Formula  Symmetry  Case  Method  Result
Na6LiAgS4  #12  (010)-plane biaxial strain: +2%, cell clamped out of plane  GGA-PBEsol  average nearest-neighbor distance 2.573 Å; minimum distance from Na to its nearest neighbors 2.769 Å; longest Na bond length in the first coordination shell 3.524 Å
VMoN2  P-3m1  +3% uniaxial strain along [0001], other dimensions held  r2SCAN meta-GGA  average nearest-neighbor distance 2.117 Å; minimum distance from V to its nearest neighbors 2.086 Å; longest V bond length in the first coordination shell 2.086 Å
hexagonal tungsten carbide  -  at the lattice parameters of WN  DFT-LDA  average nearest-neighbor distance 2.175 Å; mean distance d_avg of the 6 nearest atoms from the C site 2.175 Å
bismuth ferrite  #99  (001)-plane biaxial strain: +1.6%, cell clamped out of plane  rev-vdW-DF2  average nearest-neighbor distance 2.004 Å; minimum distance from Fe to its nearest neighbors 1.846 Å; longest Fe bond length in the first coordination shell 1.996 Å
titanium orthosilicate  #65  +2% strain along [001], no Poisson relaxation  GGA-PBE  average nearest-neighbor distance 1.854 Å; minimum distance from Si to its nearest neighbors 1.831 Å; longest Si bond length in the first coordination shell 1.842 Å
Ca4CBr4  I4/mmm  on the lattice of Ca4CCl4  r2SCAN meta-GGA  average nearest-neighbor distance 2.703 Å; Br-site bond distance averaged over the first neighbor shell 3.085 Å
ordered Hf0.6Ti0.4O2  #139  at the lattice parameters of Hf3Zr2O10  r2SCAN meta-GGA  average nearest-neighbor distance 2.181 Å; mean distance d_avg of the 8 nearest atoms from the Ti site 2.170 Å
ordered PtPdGe0.5Si0.5  #8  +2.4% strain along [010], no Poisson relaxation  r2SCAN meta-GGA  average nearest-neighbor distance 2.464 Å; minimum distance from Pd to its nearest neighbors 2.428 Å; longest Pd bond length in the first coordination shell 3.089 Å
BaCaZr2O6  Imm2  -2.25% uniaxial strain along [100], other dimensions held  GGA-PBE  average nearest-neighbor distance 2.175 Å; minimum distance from O to its nearest neighbors 2.077 Å; longest O bond length in the first coordination shell 2.147 Å
In2GaP3  #156  at the lattice parameters of In2GaAs3  r2SCAN meta-GGA  average nearest-neighbor distance 2.541 Å; mean distance d_avg of the 4 nearest atoms from the P site 2.586 Å
vanadium-gallium  #223  at the lattice parameters of Nb3Ga  GGA-PBE  average nearest-neighbor distance 2.666 Å; mean distance d_avg of the 14 nearest atoms from the V site 3.010 Å
IrIn2  #70  (010)-plane biaxial strain: +1.6%, cell clamped out of plane  GGA-PBE  average nearest-neighbor distance 2.796 Å; minimum distance from Ir to its nearest neighbors 2.757 Å; longest Ir bond length in the first coordination shell 2.904 Å
ordered InAl0.5Ga0.5O3  #8  (001)-plane biaxial strain: +1.5%, cell clamped out of plane  GGA-PBEsol  average nearest-neighbor distance 1.885 Å; minimum distance from O to its nearest neighbors 1.774 Å; longest O bond length in the first coordination shell 1.884 Å
CoPd2NiGe4  Pm  +1.5% uniaxial strain along [001], other dimensions held  DFT-LDA  average nearest-neighbor distance 2.382 Å; minimum distance from Ni to its nearest neighbors 2.407 Å; longest Ni bond length in the first coordination shell 2.888 Å
Be2Ge  #225  (110)-plane biaxial strain: +2.25%, cell clamped out of plane  GGA-PBEsol  average nearest-neighbor distance 2.336 Å; minimum distance from Be to its nearest neighbors 2.336 Å; longest Be bond length in the first coordination shell 2.353 Å
AuCuIn  #216  at the lattice parameters of AuAgIn  GGA-PBEsol  average nearest-neighbor distance 2.759 Å; mean distance d_avg of the 4 nearest atoms from the Cu site 2.759 Å